Cu(111) with adsorbed ClF and no other surface species or termination layer, coverage 1.14 per nm², reacted: split into F (on Cu) and Cl (on Cu), 1 Cl-F bond opened; rev-vdW-DF2; shortest Cl-Cu bond length between adsorbate and surface 2.36 Å